DFT results

According to PET-MAD-S 1.6 (machine-learned potential), neutral Pt on the Ge site (next to 1 Ni and 8 Pt) in Pt5NiGe3 (Cm, #8) (27-atom supercell, referenced to the pure elements) has a formation energy of 1.1 eV.
At the PBEsol level, a neutral F vacancy (site 1 of 6) in NaCuZr2F11 (P-1, #2) (30-atom supercell, referenced to the pure elements) shows a formation energy of 3.2 eV.
According to r2SCAN+rVV10+SOC, a neutral Ca vacancy in CaYZn4 (Immm, #71) (24-atom supercell, referenced to the pure elements) has a formation energy of 2.8 eV.
At the r2SCAN+SOC level, a neutral Hf vacancy in HfNbN2 (Pbcm, #57) (32-atom supercell, referenced to the pure elements) (remark: doubtful: it includes the strain energy of another functional's geometry) shows a formation energy of 3.6 eV.
At the HSE06 level, a neutral S vacancy (next to 1 Cd, 1 Mg and 2 Zn) in MgCdZn4S6 (R3, #146) (48-atom supercell, referenced to the pure elements) (remark: doubtful: it includes the strain energy of another functional's geometry) shows a formation energy of 3.1 eV.
At the PBEsol level, a neutral interstitial O atom in Ag10In3SnSb2 (Pm, #6) (32-atom supercell, referenced to the pure elements) (remark: doubtful: a reported test of magnetic order or of stability may not show what is said of it) shows a formation energy of -0.9 eV.
According to mBEEF, a neutral interstitial N atom in Hf4TiCrC4 (C2/m, #12) (30-atom supercell, referenced to the pure elements) (remark: doubtful: it includes the strain energy of another functional's geometry) has a formation energy of -3.3 eV.
At the vdW-DF2 level, a neutral Mn vacancy in MnAgAl2 (P4/mmm, #123) (32-atom supercell, referenced to the pure elements) (remark: doubtful: it includes the strain energy of another functional's geometry) shows a formation energy of 0.5 eV.
According to r²SCAN, neutral Be on the Ta site in Be17Ta2 (R-3m, #166) (38-atom host supercell, Ta-rich regime) has a formation energy of 2.8 eV.
At the HSE06 level, a neutral interstitial B atom in Sr3Mg2In9 (C2/m, #12) (28-atom supercell, referenced to the pure elements) (remark: doubtful: it includes the strain energy of another functional's geometry) shows a formation energy of 2.0 eV.
At the optB88-vdW level, neutral vanadium on the Mo site (site 1 of 4) in V3Mo5N8 (P2/m, #10) (32-atom supercell, referenced to the pure elements) (remark: doubtful: it includes the strain energy of another functional's geometry) shows a formation energy of -1.6 eV.
According to WC, a neutral Si vacancy (site 2 of 4) in SnGe11Si4 (P1, #1) (32-atom supercell, referenced to the pure elements) (remark: doubtful: it includes the strain energy of another functional's geometry) has a formation energy of 2.3 eV.
According to r²SCAN, a neutral P vacancy (next to 4 Al) in GaAl2P3 (P3m1, #156) (24-atom supercell, referenced to the pure elements) has a formation energy of 4.5 eV.
According to PBEsol, neutral Li on the Ti site in 3R-lithium titanium disulfide (R-3m, #166) (52-atom supercell, referenced to the pure elements) has a formation energy of 1.0 eV.
At the r²SCAN level, a neutral P vacancy in La3P2 (R-3m, #166) (35-atom host supercell, P-rich regime) shows a formation energy of 4.3 eV.
At the HSE06 level, a neutral B vacancy (site 2 of 2) in BaBS3 (P1, #1) (30-atom supercell, referenced to the pure elements) shows a formation energy of 2.8 eV.
According to r2SCAN+rVV10, a neutral Ag vacancy in silver copper sulfide (Cmcm, #63) (24-atom supercell, referenced to the pure elements) has a formation energy of 0.0 eV.
According to r2SCAN+rVV10, a neutral Al vacancy in YCuAl2 (C2/m, #12) (36-atom supercell, referenced to the pure elements) has a formation energy of 2.2 eV.
At the HSE06 level, a neutral Te vacancy (site 4 of 4) in PtSeTe (P3m1, #156) (36-atom supercell, referenced to the pure elements) (remark: doubtful: it includes the strain energy of another functional's geometry) shows a formation energy of 1.4 eV.
At the HSE06 level, a neutral Ga vacancy (next to 2 Ag, 8 Ga and 2 Sn) in AgGa6Sn (P4/mmm) (32-atom cell, from the pure elements) (remark: doubtful: it includes the strain energy of another functional's geometry) shows a formation energy of 0.2 eV.
At the PBEsol level, a neutral Mn vacancy (site 1 of 3) in Mn4CrO8 (C2/m, #12) (26-atom supercell, referenced to the pure elements) (remark: not the ground state) shows a formation energy of 1.6 eV.
According to r²SCAN, a neutral Si vacancy (site 1 of 10) in SnSi5 (P1) (36-atom cell, Sn-rich) has a formation energy of 2.6 eV.
According to PET-OMAD-S (machine-learned potential), neutral Pd on the Au site in Ba2PdAu6Si (R-3m, #166) (30-atom supercell, referenced to the pure elements) has a formation energy of -0.1 eV.
At the r²SCAN level, a neutral Se vacancy (next to 2 Cu and 2 Rh) in Cu2RhSe4 (P2/m) (28-atom cell, from the pure elements) shows a formation energy of 1.9 eV.